formula & symmetry & functional & remark & result \\
\hline
InGaAl5P7 & R3m & PBEsol & - & stiffness matrix element C13 44.97 GPa; stiffness matrix element C33 161.4 GPa; stiffness matrix element C44 38.45 GPa; ν (Hill average) 0.275; estimated Vickers hardness (empirical correlation) 6.638 GPa; longitudinal acoustic velocity (polycrystalline average) 6.854 km s⁻¹ \\
Ta2Mn4GeSi & P4/mmm & HSE06 & doubtful: it relaxed to a cell whose proportions differ from the given one's by over 8% & stiffness matrix element C13 66.85 GPa; stiffness matrix element C33 241.9 GPa; stiffness matrix element C44 68.16 GPa; maximum atom-resolved spin moment 3.818 Bohr magnetons; ν (Hill average) 0.276; longitudinal acoustic velocity (polycrystalline average) 4.574 km s⁻¹ \\
Ti$_2$Au$_2$AlIn & No. 115 & HSEsol+SOC & - & stiffness matrix element C13 108.2 GPa; stiffness matrix element C33 197.3 GPa; stiffness matrix element C44 75.05 GPa; ν (Hill average) 0.306; longitudinal acoustic velocity (polycrystalline average) 4.883 km s⁻¹; aggregate shear-wave velocity V$_S$ 2.579 km s⁻¹ \\
Y$_2$PtZn & No. 123 & WC & - & stiffness matrix element C13 67.63 GPa; stiffness matrix element C33 127.6 GPa; stiffness matrix element C44 43.60 GPa; ν (Hill average) 0.310; longitudinal acoustic velocity (polycrystalline average) 4.104 km s⁻¹; aggregate shear-wave velocity V$_S$ 2.155 km s⁻¹ \\
Sc4PtCo2Ga & R-3m & PBEsol & - & stiffness matrix element C13 77.20 GPa; stiffness matrix element C33 201.2 GPa; stiffness matrix element C44 46.84 GPa; maximum atom-resolved spin moment 0.881 Bohr magnetons; ν (Hill average) 0.314; longitudinal acoustic velocity (polycrystalline average) 5.094 km s⁻¹ \\
Ag$_3$VS$_3$Te & No. 160 & r2SCAN & - & stiffness matrix element C13 18.42 GPa; stiffness matrix element C33 23.49 GPa; stiffness matrix element C44 12.87 GPa; ν (Hill average) 0.319; longitudinal acoustic velocity (polycrystalline average) 2.817 km s⁻¹; aggregate shear-wave velocity V$_S$ 1.454 km s⁻¹ \\
K$_2$GeBr$_4$ & No. 139 & PBEsol & - & stiffness matrix element C13 8.99 GPa; stiffness matrix element C33 36.17 GPa; stiffness matrix element C44 4.42 GPa; ν (Hill average) 0.319; longitudinal acoustic velocity (polycrystalline average) 3.030 km s⁻¹; aggregate shear-wave velocity V$_S$ 1.562 km s⁻¹ \\
AlB2-type niobium diboride & - & optB88-vdW & - & stiffness matrix element C13 193.3 GPa; stiffness matrix element C33 403.8 GPa; stiffness matrix element C44 210.2 GPa; ν (Hill average) 0.221; longitudinal acoustic velocity (polycrystalline average) 8.925 km s⁻¹; aggregate shear-wave velocity V$_S$ 5.342 km s⁻¹ \\